Formula, Space group, System, Method, Remark, Magnetic moment [μB/atom]
Sc2V2O7(010) slab, "C2/m, #12", 13.3 Å film, DFT (r2SCAN), -, 0.2
RuCo6Zn, "P4/mmm, #123", -, DFT (PBEsol), doubtful, 0.8
Pu2Rh2In, "P4/mbm, #127", -, DFT (LDA), -, 1.9
1T-vanadium diselenide, -, -, BEEF-vdW, doubtful: it relaxed to a cell whose proportions differ from the given one's by over 8%, 0.3
Np2NSb(11-20) slab, "R-3m, #166", 5.0 Å film, DFT (LDA), -, 2.0
Sc6MnZnN2, "R32, #155", -, DFT (PBEsol), -, 0.4
CoPtCu2, P4mm, "(110) surface, 5.6 Å film", DFT (PBEsol), -, 0.5
Sc4FeGa3, P4/mmm, "(110) surface, 6.8 Å film", r2SCAN+rVV10, -, 0.1
Cs2KMoBr6, "Fm-3m, #225", -, DFT (PBEsol), -, 0.3
MnPd4, "I4/m, #87", -, hybrid DFT (HSE06), not the ground state, 1.1
FeCo2(110) slab, "C2/m, #12", 13.6 Å film, DFT (r2SCAN), -, 2.2
AgCo4MnTe8, F-43m, -, DFT (r2SCAN), -, 0.3
Hf2FeCu, P4/mmm, -, HLE17, -, 0.1
Ta3V3SiGe2, "P-62m, #189", -, MS2, -, 0.4
gamma-lithium iron(III) oxide(001) slab, "I41/amd, #141", 6.1 Å film, DFT (PBEsol), -, 0.9
RbTiSe2, "C2/c, #15", -, GAM, -, 0.2